Q: What does isotropic Eliashberg theory in PBEsol give for AuAgRa2 in Amm2?
A: The superconducting temperature by isotropic Eliashberg theory is 0.0 K.

Task: estimate the isotropic Eliashberg theory in PBEsol result for CaYTl2 in Fm-3m.
Answer: superconducting temperature by isotropic Eliashberg theory 0.5 K

Q: What does isotropic Eliashberg theory in PBEsol give for Hg2Rh in I4/mmm?
A: The superconducting temperature by isotropic Eliashberg theory is 0.0 K.

Q: What does isotropic Eliashberg theory in PBEsol give for ZnRh3Ac2 in R-3m?
A: The superconducting temperature by isotropic Eliashberg theory is 0.3 K.

Q: What does isotropic Eliashberg theory in PBEsol give for Bi2AgLa in P4/nmm?
A: The superconducting temperature by isotropic Eliashberg theory is 0.0 K.

Task: estimate the isotropic Eliashberg theory in PBEsol result for Mg2Y Laves phase.
Answer: superconducting temperature by isotropic Eliashberg theory 0.6 K

Task: estimate the isotropic Eliashberg theory in r2SCAN result for ordered Nb3Sn0.25Ge0.75 in Fm-3.
Answer: superconducting temperature by isotropic Eliashberg theory 22.9 K

Q: What does isotropic Eliashberg theory in PBEsol give for AgCu4Sr in Cmmm?
A: The superconducting temperature by isotropic Eliashberg theory is 0.0 K.

Task: estimate the isotropic Eliashberg theory in r2SCAN result for Ti2NbN3 in P63/mmc.
Answer: superconducting temperature by isotropic Eliashberg theory 4.2 K

Q: What does isotropic Eliashberg theory in PBEsol give for ordered Ba0.25Sr0.5Ca0.25 in Fm-3m?
A: The superconducting temperature by isotropic Eliashberg theory is 0.0 K.

Q: What does isotropic Eliashberg theory in PBEsol give for RhThH6 in F-43m?
A: The superconducting temperature by isotropic Eliashberg theory is 0.0 K.

Q: What does isotropic Eliashberg theory in PBEsol give for ZnCu3RhSc in R3m?
A: The superconducting temperature by isotropic Eliashberg theory is 0.4 K.

Task: estimate the isotropic Eliashberg theory in r2SCAN result for TlPb6S7 in R-3.
Answer: superconducting temperature by isotropic Eliashberg theory 6.3 K

Task: estimate the isotropic Eliashberg theory in PBEsol result for TlAuRa2 in Amm2.
Answer: superconducting temperature by isotropic Eliashberg theory 0.2 K

Task: estimate the isotropic Eliashberg theory in PBEsol result for ZnRuLu2 in Fm-3m.
Answer: superconducting temperature by isotropic Eliashberg theory 0.0 K

Task: estimate the isotropic Eliashberg theory in PBEsol result for NaCl-type BiLu.
Answer: superconducting temperature by isotropic Eliashberg theory 0.0 K

Task: estimate the isotropic Eliashberg theory in PBEsol result for Rh2LaSi2N in I4/mmm.
Answer: superconducting temperature by isotropic Eliashberg theory 1.7 K

Q: What does isotropic Eliashberg theory in PBEsol give for Os2LaGe2 in I4/mmm?
A: The superconducting temperature by isotropic Eliashberg theory is 0.0 K.

Task: estimate the isotropic Eliashberg theory in PBEsol result for In2PtBa in Cmcm.
Answer: superconducting temperature by isotropic Eliashberg theory 0.0 K

Q: What does isotropic Eliashberg theory in PBEsol give for IrAc3 in C2/m?
A: The superconducting temperature by isotropic Eliashberg theory is 0.9 K.

Task: estimate the isotropic Eliashberg theory in PBEsol result for GaZr3 in Pm-3m.
Answer: superconducting temperature by isotropic Eliashberg theory 0.5 K

Task: estimate the isotropic Eliashberg theory in PBEsol result for Zr2CSe MAX phase.
Answer: superconducting temperature by isotropic Eliashberg theory 0.0 K

Q: What does isotropic Eliashberg theory in PBEsol give for PdHf3H2 in Pmmm?
A: The superconducting temperature by isotropic Eliashberg theory is 3.4 K.

Q: What does isotropic Eliashberg theory in PBEsol give for Li2BeGe in P63/mmc?
A: The superconducting temperature by isotropic Eliashberg theory is 0.0 K.

Task: estimate the isotropic Eliashberg theory in PBEsol result for AlGaB in P-3m1.
Answer: superconducting temperature by isotropic Eliashberg theory 3.9 K

Q: What does isotropic Eliashberg theory in PBEsol give for IrTe2 in P-3m1?
A: The superconducting temperature by isotropic Eliashberg theory is 3.7 K.

Task: estimate the isotropic Eliashberg theory in PBEsol result for CuLa2Sb2 in P-4m2.
Answer: superconducting temperature by isotropic Eliashberg theory 0.0 K

Q: What does isotropic Eliashberg theory in PBEsol give for Tl2Pd in I4/mcm?
A: The superconducting temperature by isotropic Eliashberg theory is 0.8 K.
As measured, it has a superconducting temperature of 1.32 K (C16).

Q: What does isotropic Eliashberg theory in PBEsol give for SrHg3 in P63/mmc?
A: The superconducting temperature by isotropic Eliashberg theory is 2.3 K.

Task: estimate the isotropic Eliashberg theory in PBEsol result for Bi2Nb3 in I4/mmm.
Answer: superconducting temperature by isotropic Eliashberg theory 1.0 K

Task: estimate the isotropic Eliashberg theory in r2SCAN result for Hf2CN in R-3m.
Answer: superconducting temperature by isotropic Eliashberg theory 1.4 K

Q: What does isotropic Eliashberg theory in PBEsol give for Nb2CS MAX phase?
A: The superconducting temperature by isotropic Eliashberg theory is 5.0 K.
When it is measured, the superconducting temperature is 5 K (MAX phase).